| formula | space group | system | functional | share of antisites at 1000 K by a learned potential's cluster expansion [%] | ordering energy by a learned potential's cluster expansion [meV per atom] |
|---|---|---|---|---|---|
| MnCoSi2 | P21 | pair: Co Mn | PET-OMATPES, in a cluster expansion on structures that the potential relaxed and DFT didn't | 50 | -3 |
| Mo6ReMn | I4/mmm | pair: Mn Mo | PET-OMATPES, in a cluster expansion on structures that the potential relaxed and DFT didn't | 85.7 | -16 |
| Na4CrSe2Br3 | R-3m | pair: Br Se | PET-OMATPES, in a cluster expansion on structures that the potential relaxed and DFT didn't | 0.0 | 286 |
| NiCuAl2 | Fm-3m | pair: Cu Ni | PET-OMATPES, in a cluster expansion on structures that the potential relaxed and DFT didn't | 50 | -4 |